Computed values

With DFT-PBEsol, we obtain for the band of the Si-O stretch of OH bonded to Si (mixed with the motion of the slab's own bonds; one mode per cell) at the reacting site after the step O-H* + O-SiCl3* → (O)2SiCl2* + HCl (earlier: SiCl4 binds at O-H and loses Cl as HCl) on amorphous SiO2 with 4.1 OH per nm² (1.5 nm² cell) (remark: such values missed their lab check in r2SCAN+rVV10; one small patch, and a learned potential made the glass; the product may have lower forms) a harmonic frequency of 1014 cm^-1.